{"compound": "the reaction HCOOH* → HCOO* + H* on Ir(211) precovered with 1.6 (Cp) per nm²", "system": "1.82 nm² cell", "method": "rev-vdW-DF2", "remark": "this method missed its lab check on clean surfaces' barriers; any barrier to entering the layer is left out", "transition-state energy referenced to the vapor-phase reactant [eV]": -0.92}
{"compound": "α-alumina", "space_group": "R-3c, no. 167", "system": "S atom occupying an O lattice site, charge +1, spin 1/2, about C2 symmetry, nucleus: O with 4 Al at 1.83 to 1.98 Å, 2.91 Å from the atom with the most spin, mean of 2 alike", "method": "PBEsol on HSE06 geometries", "remark": "this charge is never the stable one; the sign means little, as η is near 1", "¹⁷O NQCC [MHz]": 2.29}
{"compound": "(001)-oriented polar orthorhombic ZrO2 (space group Pca2_1) between short-circuited (0001)-oriented titanium electrodes", "system": "8 cation planes thick, hcp Ti strained to fit the film, abrupt single-domain model, polarization counted from cubic fluorite", "method": "LDA on r2SCAN+rVV10 geometries", "remark": "not checked against measurements; the film became distorted at an interface", "normal component of the electric field within the film (negative if directed against the polarisation) [MV/cm]": -1.7}
{"compound": "CHCO(ads) → CHC(ads) + O(ads) on the Rh(100) surface", "method": "r2SCAN+rVV10//rev-vdW-DF2", "remark": "the same calculation in rev-vdW-DF2 missed its lab check", "reaction barrier measured from the adsorbed reactant [eV]": 1.76}